DD-PBE0 on HSE06 geometries predicts that F on O's site next to Y on Ge's site in α-quartz GeO2 [P3121] (charge +1, spin 1/2, about C1 symmetry, nucleus: Ge with 4 O at 1.71 to 1.77 Å, 4.03 Å from the atom with the most spin) has a quadrupole coupling eQVzz/h of ⁷³Ge of 30.6 MHz and a net spin on the atom (in its Voronoi cell) of 0.000 electrons.